DFT results

Within r2SCAN, MgPtGe (space group Pnma, orthorhombic) is found to have a magnetic moment per atom of 0.00 Bohr magnetons per atom.
Within r2SCAN, LaLu3Pd2 (space group P4/mmm, tetragonal) is found to have a magnetic moment per atom of 0.00 Bohr magnetons per atom.
Within HSE06+D3, CuSbTeSe (space group Pnma, orthorhombic) is found to have a magnetic moment per atom of 0.00 Bohr magnetons per atom.
Within r2SCAN+U, Ag4Mn3O8 (space group R32, rhombohedral) is found to have a magnetic moment per atom of 0.60 Bohr magnetons per atom.
Within HSE06, Zn2AsN3 (space group Cmc21, orthorhombic) is found to have a magnetic moment per atom of 0.00 Bohr magnetons per atom.
Ac2S3 (space group R-3c, rhombohedral) was studied in r2SCAN, where its magnetic moment per atom equals 0.00 Bohr magnetons per atom.
Within r2SCAN, GeSeS (space group P21/c, monoclinic) is found to have a magnetic moment per atom of 0.00 Bohr magnetons per atom.
Within r2SCAN, Tm4S3 (space group Pm-3m, cubic) (remark: 4f moments left out) is found to have a magnetic moment per atom of 0.00 Bohr magnetons per atom.
Al2SnO5 (space group Pbam) was studied in r2SCAN, where its magnetic moment per atom equals 0.00 Bohr magnetons per atom.
Within r2SCAN, Ti3Po2O10 (space group P1, triclinic) is found to have a magnetic moment per atom of 0.00 Bohr magnetons per atom.
Ti3BeB4C (space group Amm2, orthorhombic) was studied in r2SCAN, where its magnetic moment per atom equals 0.00 Bohr magnetons per atom.
Within HSE06+D3, PF3 (space group Pnma) is found to have a magnetic moment per atom of 0.00 Bohr magnetons per atom.
Sm4Al2O9 (space group P21/c, monoclinic) was studied in r2SCAN (remark: 4f moments left out), where its magnetic moment per atom equals 0.00 Bohr magnetons per atom.
KNaGa2Te4 (space group C2/c, monoclinic) was studied in r2SCAN+rVV10, where its magnetic moment per atom equals 0.00 Bohr magnetons per atom.
Within r2SCAN+rVV10, high-temperature GeS2 is found to have a magnetic moment per atom of 0.00 Bohr magnetons per atom.
Ni2Ge3O8 (space group C2/m, monoclinic) was studied in r2SCAN+U, where its magnetic moment per atom equals 0.00 Bohr magnetons per atom.
Bi2SnSe4 (space group R-3m, rhombohedral) was studied in HSE06+D3, where its magnetic moment per atom equals 0.00 Bohr magnetons per atom.
Sc2ZrS5 (space group C2/m) was studied in r2SCAN, where its magnetic moment per atom equals 0.00 Bohr magnetons per atom.
YSi3 (space group I4/mmm, tetragonal) was studied in r2SCAN, where its magnetic moment per atom equals 0.00 Bohr magnetons per atom.
chalcopyrite LiAlTe2 was studied in r2SCAN, where its magnetic moment per atom equals 0.00 Bohr magnetons per atom.
Within r2SCAN, ZnGa2SnN4 (space group I-42m) is found to have a magnetic moment per atom of 0.00 Bohr magnetons per atom.
W7MoTe16 (space group Pm, monoclinic) was studied in HSE06, where its magnetic moment per atom equals 0.00 Bohr magnetons per atom.
Within r2SCAN+U, infinite-layer SrFeO2 is found to have a magnetic moment per atom of 0.00 Bohr magnetons per atom.
Within r2SCAN, LaPr6Pd (space group P-6m2, hexagonal) (remark: 4f moments left out; the magnetic order is undecided) is found to have a magnetic moment per atom of 0.00 Bohr magnetons per atom.
Within r2SCAN, LuScAl2O6 (space group Pmn21, orthorhombic) is found to have a magnetic moment per atom of 0.00 Bohr magnetons per atom.
Hf2Rh5PtB (space group P4/mmm, tetragonal) was studied in r2SCAN, where its magnetic moment per atom equals 0.00 Bohr magnetons per atom.
Ge4O3Se5 (space group P2, monoclinic) was studied in r2SCAN, where its magnetic moment per atom equals 0.00 Bohr magnetons per atom.
Within optB86b-vdW, CsPt2S3 (space group R-3m, rhombohedral) is found to have a magnetic moment per atom of 0.00 Bohr magnetons per atom.
AlSe (space group P63/mmc, hexagonal) was studied in r2SCAN+rVV10, where its magnetic moment per atom equals 0.00 Bohr magnetons per atom.
Within r2SCAN, YZrPd6 (space group P4/mmm) is found to have a magnetic moment per atom of 0.00 Bohr magnetons per atom.
MgZn3 (space group Pm-3m, cubic) was studied in PBEsol, where its magnetic moment per atom equals 0.00 Bohr magnetons per atom.
Within r2SCAN, Ba2GeS4 (space group Pnma, orthorhombic) is found to have a magnetic moment per atom of 0.00 Bohr magnetons per atom.